Calculated properties

| crystal | symmetry | case | functional | remark | result |
|---|---|---|---|---|---|
| interstitial O at the asymmetric 35.4° grain boundary (1 -4 1)/(-11 -4 5) (Σ27) in fcc Cu | - | site ranked 65 of 91 from the most stable by a learned potential, 1.23 solute atoms per nm² | LAK + Landauer transport | the same calculation in r2SCAN missed its lab check on pure metals' clean boundaries | specific resistance added to the clean boundary's 0.145 fΩ m²; specific resistance 0.316 fΩ m²; mean electron reflection probability 26.3 %; Landauer conductance per area 0.8318 ×10¹⁵ S/m² |
| the gas-phase dissociation GaCl(OH)2⁺ → Ga(OH)2 + Cl⁺ | - | - | ωB97M-V//ωB97X-D3(BJ) | not checked against measurements | dissociation energy at 0 K 6.22 eV |
| InGaZnO4 (amorphous, low density, 5.53 g/cm³) | - | Ga atom (bonded to 4 O at 1.81 to 1.90 Å), pristine structure from quench run 8 | DFT (r2SCAN) | such values missed their lab check; a learned potential made the glass | quadrupole coupling C_Q of ⁷¹Ga 18.7 MHz; field-gradient asymmetry η 0.47 |
| bare TiN(100) | - | ordered monolayer of the carboxylic acid C7H6O2 (R-COOH → RCOO* + ½ H2, R = phenyl), 3.74 molecules per nm², 1 per cell | r2SCAN+rVV10 on rev-vdW-DF2 geometries | this kind of calculation missed its lab check; such changes were mostly too negative | change in work function on coating -0.08 eV |
| amorphous In-Ga-Zn oxide (In:Ga:Zn = 5:1:3) | - | O atom (bonded to 2 In and 2 Zn; 2.70 Å from the defect) at an O vacancy (charge +2; the missing O was bonded to 4 In; nearest metals In at 2.1 Å, In at 2.4 Å, In at 2.5 Å, In at 2.6 Å and Zn at 3.7 Å) | DFT (r2SCAN) | not checked against measurements; a learned potential made the glass; without the cell's charged background, about 0.2 eV higher per unit of positive charge; with the core hole its sign may differ | initial-state O 1s binding-energy shift (relative to its element's mean in the defect-free film) 0.56 eV; initial-state O 1s binding-energy shift (relative to the same atom without the defect) 0.22 eV |
| diamond (C) | - | interstitial copper atom, defects of charge +1, ignoring scattering from mobile carriers | PBEsol (partly with r2SCAN force constants) + T-matrix and Boltzmann transport | the same calculation in r2SCAN missed its lab check on dopants that give free carriers; may not be converged in the phonon mesh; from a small supercell, whose images affect the defect strongly; rough, as a distortion around the defect is nearly unstable | threshold defect concentration (lowering the lattice thermal conductivity at 300 K by 10%) 8.2e+17 cm⁻³; threshold defect concentration (lowering the lattice thermal conductivity at 300 K by 50%) 1.1e+19 cm⁻³ |
| quartz (SiO2) | P3221 | complex formed by an oxygen self-interstitial and silicon-site arsenic, charge +1, atom: As with 4 O at 1.67 to 1.73 Å, part of the defect | DFT (r2SCAN) | - | Bader charge of As (ground state) 2.79 e |
| MoHCp adsorbed on Si-terminated tetragonal MoSi2(112) | - | - | rev-vdW-DF2 | this method missed its lab check | formation energy (against Mo(s), CH4(g) and H2(g)) 3.65 eV |
| BH3* → BH2* + H* on Rh(111) precovered with 23.8 B/nm² | - | supercell area of 1.01 nm² | harmonic transition-state theory on RPBE//rev-vdW-DF2 | the layer has a lower arrangement that the search missed; the surface itself rearranges; counts from the reactant's rearranged layer; the top may be too high, as its layer is in a higher form than the reactant's | log10 of the reaction probability per collision from the gas (300 °C) 0.0 |
| tBuCOOH adsorbed on hydroxylated monoclinic ZrO2(-111), with 4.5 bridging OH per nm² | - | coverage 0.75 per nm², reacted: split into C5H9O2 (on Zr) and H (on O), 1 O-H bond opened | RPBE-D3//r2SCAN+rVV10 | not checked against measurements; other products may be lower | reactive adsorption energy from the gas (negative if exothermic) -1.27 eV |
| Al(EtCp)Cl adsorbed on Al/Co-terminated CoAl(110) | - | - | rev-vdW-DF2 | - | Al-Cl bond length within the adsorbate 2.15 Å |
| C54 TiSi2(001) / Si-terminated fluorite NiSi2(111) junction | - | order: bottom to top, matched surface cells: 7:12, maximum strain: 2.5%, rotation of close-packed rows from the preceding crystal's: 18°, axis convention: a < b < c | RPBE | the same calculation in r2SCAN missed its lab check; an idealized interface | work of adhesion (between the lower TiSi2 and the upper NiSi2) 1.55 J/m² |